Computed values

* WMoRu4Ag2 [Amm2]: r2SCAN resistivity ρ at 300 K 72.5 μΩ cm
* hexagonal ZrZnCu [No. 187], on the lattice of ZrAuCu: r2SCAN (remark: doubtful) resistivity ρ at 300 K 58.4 μΩ cm